Crystal; System; Theory; Remark; Large-signal permittivity along b over ±1 MV/cm; Change in b-axis polarization from 0 to 1 MV/cm, for the stiffer sign of the field [μC cm⁻²]; Energy-storage density W at E = 1 MV/cm (E ∥ b, stiffer polarity) [J/cm³]; Field-induced polarization at 1 MV/cm along b in the softer sense [μC cm⁻²]; W_st (1 MV/cm, E ∥ b, softer sense) [J/cm³]
perovskite-phase SrTiO3 with Nd occupying 3 of the Sr sites and Al occupying 3 of the Ti sites in 8 formula units; single SQS realization, relaxed to zero stress then held at constant strain, P1 symmetry, a ≤ b ≤ c in the pseudocubic frame, monodomain state at 0 K; r2SCAN+rVV10 with PBEsol's Born charges and ε∞; "this method missed its lab check; the cell is polar, so this may be a frozen ferroelectric's response; omits the quantum motion that keeps real SrTiO3 non-polar"; 95.1; 7.62; 3.43; 9.04; 4.19